| Compound | Space group | System | Theory | Remark | Result |
|---|---|---|---|---|---|
| LaAu$_3$Si$_2$ | P6/mmm, hexagonal | - | Meep, on r²SCAN | - | WGP extinction ratio at 365 nm 26.4 dB; wire-grid transmittance T at λ = 365 nm 65 % |
| Sc2Zr3C4 | C2/m | - | Meep, on r²SCAN | - | WGP extinction ratio at 365 nm 21.9 dB; wire-grid transmittance T at λ = 365 nm 67 % |
| Sc$_5$Ge$_3$ | P6$_3$/mcm, hexagonal | - | Meep, on r²SCAN | - | WGP extinction ratio at 365 nm 21.4 dB; wire-grid transmittance T at λ = 365 nm 65 % |
| manganese tetraboride | Pnnm, orthorhombic | gap: HSE06, wavelength: 365, period: 100, width: 30, height: 150 | an index that was given by hand | with an index that was given by hand | WGP extinction ratio at 365 nm 32.3 dB; wire-grid transmittance T at λ = 365 nm 64 %; real part of the film's complex refractive index at 365 nm 3.30; extinction coefficient k of the film at 365 nm 1.97 |
| Cu$_2$CdSnTe$_2$S$_2$ | C2, monoclinic | - | Meep, on r²SCAN+rVV10 with the gap of HSE06 | - | WGP extinction ratio at 365 nm 15.3 dB; wire-grid transmittance T at λ = 365 nm 74 % |
| Mn3Pd20P6 | Fm-3m | - | Meep, on r²SCAN | - | WGP extinction ratio at 365 nm 23.6 dB; wire-grid transmittance T at λ = 365 nm 65 % |
| PrRuSi | Pnma, orthorhombic | - | Meep, on r²SCAN | - | WGP extinction ratio at 365 nm 33.1 dB; wire-grid transmittance T at λ = 365 nm 65 % |
| Mg$_{14}$AgIn | P3m1, trigonal | - | Meep, on r²SCAN | - | WGP extinction ratio at 365 nm 21.7 dB; wire-grid transmittance T at λ = 365 nm 83 % |
| Ru$_3$IrO$_8$ | Immm, orthorhombic | - | Meep, on r²SCAN | - | WGP extinction ratio at 365 nm 15.3 dB; wire-grid transmittance T at λ = 365 nm 71 % |
| Bi5O7(NO3) | P21/c | - | Meep, on r²SCAN with the gap of HSE06 | - | WGP extinction ratio at 365 nm 0.1 dB; wire-grid transmittance T at λ = 365 nm 96 % |
| RbLiBeTe$_2$ | I$\bar{4}$m2, tetragonal | - | Meep, on r²SCAN+rVV10 with the gap of HSE06 | - | WGP extinction ratio at 365 nm 2.8 dB; wire-grid transmittance T at λ = 365 nm 92 % |
| Fe$_2$O$_2$(TeO$_3$) | P2$_1$/c, monoclinic | - | Meep, on r²SCAN+U with the gap of HSE06 | - | WGP extinction ratio at 365 nm 1.2 dB; wire-grid transmittance T at λ = 365 nm 95 % |
| Sc$_2$IrO$_6$ | P321, trigonal | gap: HSE06, wavelength: 365, period: 100, width: 30, height: 150 | Meep, on r²SCAN with the gap of HSE06 | - | WGP extinction ratio at 365 nm 11.2 dB; wire-grid transmittance T at λ = 365 nm 76 % |
| yttrium hexaboride | Pm$\bar{3}$m, cubic | - | Meep, on r²SCAN | - | WGP extinction ratio at 365 nm 22.2 dB; wire-grid transmittance T at λ = 365 nm 68 % |
| PbTe$_2$ | P$\bar{3}$m1, trigonal | - | Meep, on r²SCAN | - | WGP extinction ratio at 365 nm 19.4 dB; wire-grid transmittance T at λ = 365 nm 67 % |
| NaAg$_2$Zn$_3$ | P6/mmm, hexagonal | - | Meep, on r²SCAN | - | WGP extinction ratio at 365 nm 19.7 dB; wire-grid transmittance T at λ = 365 nm 67 % |
| Fe$_3$Ir$_8$ | C2/m, monoclinic | - | Meep, on r²SCAN | - | WGP extinction ratio at 365 nm 34.4 dB; wire-grid transmittance T at λ = 365 nm 73 % |
| CoNiSi4 | R-3m | gap: HSE06, wavelength: 365, period: 100, width: 30, height: 150 | Meep, on PBEsol | - | WGP extinction ratio at 365 nm 34.3 dB; wire-grid transmittance T at λ = 365 nm 64 % |
| Ca$_3$V$_{10}$O$_{25}$ | P1, triclinic | - | Meep, on r²SCAN+U with the gap of HSE06 | - | WGP extinction ratio at 365 nm 3.6 dB; wire-grid transmittance T at λ = 365 nm 83 % |
| Sc$_6$Ga$_2$N | Fm$\bar{3}$m, cubic | - | Meep, on r²SCAN | - | WGP extinction ratio at 365 nm 17.7 dB; wire-grid transmittance T at λ = 365 nm 63 % |
| Zr2CuSb3 | P-4m2 | - | Meep, on r²SCAN | - | WGP extinction ratio at 365 nm 40.5 dB; wire-grid transmittance T at λ = 365 nm 63 % |
| Co3Al2B2 | Cmmm | - | Meep, on r²SCAN | - | WGP extinction ratio at 365 nm 21.9 dB; wire-grid transmittance T at λ = 365 nm 67 % |
| BaNiS$_2$ | P4/nmm, tetragonal | - | Meep, on r²SCAN+rVV10 | - | WGP extinction ratio at 365 nm 9.0 dB; wire-grid transmittance T at λ = 365 nm 78 % |
| Tl$_2$MnSnTe$_4$ | I$\bar{4}$2m, tetragonal | - | Meep, on r²SCAN with the gap of HSE06 | - | WGP extinction ratio at 365 nm 32.2 dB; wire-grid transmittance T at λ = 365 nm 64 % |
| Sc$_2$NiGe | P2$_1$/m, monoclinic | - | Meep, on r²SCAN | - | WGP extinction ratio at 365 nm 23.8 dB; wire-grid transmittance T at λ = 365 nm 65 % |
| Ta3VSe6 | P6322 | - | Meep, on r²SCAN+rVV10 | - | WGP extinction ratio at 365 nm 23.5 dB; wire-grid transmittance T at λ = 365 nm 68 % |
| cubic SrVO$_3$ | Pm$\bar{3}$m, cubic | - | Meep, on r²SCAN+U | - | WGP extinction ratio at 365 nm 8.2 dB; wire-grid transmittance T at λ = 365 nm 74 % |
| TiMoAs$_2$ | Pmc2$_1$, orthorhombic | - | Meep, on r²SCAN | - | WGP extinction ratio at 365 nm 33.9 dB; wire-grid transmittance T at λ = 365 nm 64 % |
| CrTiNbO$_6$ | P4$_2$nm, tetragonal | - | Meep, on r²SCAN+U with the gap of HSE06 | - | WGP extinction ratio at 365 nm 0.8 dB; wire-grid transmittance T at λ = 365 nm 96 % |
| Cr$_8$O$_{21}$ | P$\bar{1}$, triclinic | - | Meep, on r²SCAN with the gap of HSE06 | - | WGP extinction ratio at 365 nm 8.3 dB; wire-grid transmittance T at λ = 365 nm 80 % |
| CaPdSn | Pnma, orthorhombic | - | Meep, on r²SCAN+rVV10 | - | WGP extinction ratio at 365 nm 19.1 dB; wire-grid transmittance T at λ = 365 nm 63 % |
| MnNi$_5$ | Cmmm, orthorhombic | - | Meep, on r²SCAN | - | WGP extinction ratio at 365 nm 28.2 dB; wire-grid transmittance T at λ = 365 nm 69 % |